DFT results

We ran SevenNet-l3i5 (machine-learned potential) on a 2D sheet of Nb₂TeSSe₂ (remark: doubtful: the cell and its end members may not have kept one structure) and found that its ΔE_mix vs. isostructural 2D NbSSe and 2D NbTeSe is -20.31 meV per atom.
When a (001) film of NbC (about 9 Å thick) is calculated with PBE, the work function φ is 3.6 eV.